First-principles data

Formula & Space group & System & Method & Result \\
\hline
Al8P7As & Pmm2 & -1% uniaxial strain along [010] & GGA-PBE & longest P bond length in the first coordination shell 2.394 Å; avg. transverse strain ε$_{T}$ 0.247 % \\
MgCuP & Pnma & (100) in-plane biaxial strain of -1% & GGA-PBEsol & longest P bond length in the first coordination shell 2.728 Å; ε$_{zz}$ (z normal to the (100) plane) 0.612 % \\
In2AlPSb2 & Cm & -0.8% biaxial strain in the (001) plane & GGA-PBE & longest P bond length in the first coordination shell 2.649 Å; ε$_{zz}$ (z normal to the (001) plane) 0.716 % \\
Mg$_{2}$Zn$_{2}$Si$_{4}$P$_{3}$N$_{5}$ & P1 & under uniaxial strain of +1% in the [100] direction & GGA-PBE & longest P bond length in the first coordination shell 2.408 Å; avg. transverse strain ε$_{T}$ -0.262 % \\
Al$_{12}$Sb$_{3}$PAs$_{8}$ & Cm & (001) in-plane biaxial strain of +1% & GGA-PBE & longest P bond length in the first coordination shell 2.461 Å; ε$_{zz}$ (z normal to the (001) plane) -0.768 % \\
Nb4AsP3 & Cm & +1.6% biaxial strain in the (100) plane & GGA-PBE & longest P bond length in the first coordination shell 2.605 Å; ε$_{zz}$ (z normal to the (100) plane) -1.418 % \\
Ca$_{3}$PSb & Pmm2 & (010) in-plane biaxial strain of -1.5% & GGA-PBEsol & longest P bond length in the first coordination shell 2.867 Å; ε$_{zz}$ (z normal to the (010) plane) 0.886 % \\
TaNbP$_{2}$ & Pmm2 & - & GGA-PBEsol & longest P bond length in the first coordination shell 2.526 Å \\
TaNbAsP & Cm & under uniaxial strain of +2.4% in the [010] direction & r²SCAN & longest P bond length in the first coordination shell 2.576 Å; avg. transverse strain ε$_{T}$ -0.813 % \\
In$_{2}$GaAlAs$_{3}$P & Cm & (001) in-plane biaxial strain of -1.2% & GGA-PBEsol & longest P bond length in the first coordination shell 2.538 Å; ε$_{zz}$ (z normal to the (001) plane) 1.039 % \\
MnCoP & Pnma & (100) in-plane biaxial strain of -1.5% & GGA-PBEsol & longest P bond length in the first coordination shell 2.467 Å; ε$_{zz}$ (z normal to the (100) plane) 1.492 % \\
Ga$_{8}$P$_{3}$As$_{5}$ & P2 & under uniaxial strain of -2.25% in the [100] direction & r²SCAN & longest P bond length in the first coordination shell 2.380 Å; avg. transverse strain ε$_{T}$ 0.489 % \\
PbGePBr & Pmn2$_{1}$ & (010) in-plane biaxial strain of +2% & rev-vdW-DF2 & longest P bond length in the first coordination shell 2.477 Å; ε$_{zz}$ (z normal to the (010) plane) -1.391 % \\
GaAl$_{3}$P$_{2}$As$_{2}$ & Pm & under uniaxial strain of +1.6% in the [001] direction & GGA-PBEsol & longest P bond length in the first coordination shell 2.398 Å; avg. transverse strain ε$_{T}$ -0.397 % \\
Ga$_{2}$PAs & Cm & under uniaxial strain of -1.5% in the [100] direction & GGA-PBEsol & longest P bond length in the first coordination shell 2.378 Å; avg. transverse strain ε$_{T}$ 0.372 % \\
In$_{3}$P$_{2}$Sb & Imm2 & - & GGA-PBEsol & longest P bond length in the first coordination shell 2.578 Å \\
Al6N5P & Cm & -3% biaxial strain in the (001) plane & GGA-PBE & longest P bond length in the first coordination shell 2.235 Å; ε$_{zz}$ (z normal to the (001) plane) 2.189 % \\
In3PAs2 & Pmm2 & -1% biaxial strain in the (001) plane & r²SCAN & longest P bond length in the first coordination shell 2.572 Å; ε$_{zz}$ (z normal to the (001) plane) 1.082 % \\
monoclinic tungsten diphosphide & - & (100) in-plane biaxial strain of +1% & GGA-PBEsol & longest P bond length in the first coordination shell 2.779 Å; ε$_{zz}$ (z normal to the (100) plane) -0.576 % \\
GaB$_{5}$N$_{3}$P$_{3}$ & Amm2 & at a pressure of 1.5 GPa & PBE+D3(BJ) & longest P bond length in the first coordination shell 1.984 Å; volume change -4.601 % \\
Al$_{3}$PAs$_{2}$ & Cmc2$_{1}$ & under uniaxial strain of +1.5% in the [010] direction & GGA-PBEsol & longest P bond length in the first coordination shell 2.385 Å; avg. transverse strain ε$_{T}$ -0.380 % \\
TaWMo$_{2}$P$_{4}$ & Amm2 & (001) in-plane biaxial strain of +1% & r²SCAN & longest P bond length in the first coordination shell 2.519 Å; ε$_{zz}$ (z normal to the (001) plane) -0.783 % \\
molybdenum diphosphide (MoP$_{2}$) & C2/m & under uniaxial strain of +1% in the [010] direction & GGA-PBEsol & longest P bond length in the first coordination shell 2.752 Å; avg. transverse strain ε$_{T}$ -0.164 % \\
Au$_{2}$SiP$_{2}$ & Cmcm & at a pressure of 4.5 GPa & r²SCAN & longest P bond length in the first coordination shell 2.297 Å; volume change -4.390 % \\